Computed values

## PoTeSe4 (space group C2, monoclinic)
rVV10 results
bulk elastic modulus: 30 GPa

## AgInCl3Br (space group P1, triclinic)
GGA-PBEsol results
average electron effective mass: 0.48 m_e

## ZrMoZn6 (space group P4/mmm)
HISS results
lowest optical-branch frequency at the BZ center (negative for an imaginary mode): -57.52 cm^-1

## AgHf2Ti (space group P4/mmm, tetragonal)
HISS results
bulk elastic modulus: 115 GPa